First-principles data

We ran DFT-HSE06 on the (100) surface of MnAg3S4 [I-42m] (8.4 Å film) and found that its workfunction is 6.06 eV.
We ran DFT-PBEsol on the (101) surface of Fe5Co4Ni [P4/m] (10.3 Å film) and found that its workfunction is 4.29 eV.
When the (001) facet of orthorhombic Sc3GeTe2 [Fddd] (12.0 Å film) is calculated with r²SCAN+SOC, the workfunction is 3.69 eV.
We ran GAM on the (10-10) facet of hexagonal Au2U [P6/mmm] (12.4 Å film) (remark: not the ground state) and found that its workfunction is 4.48 eV.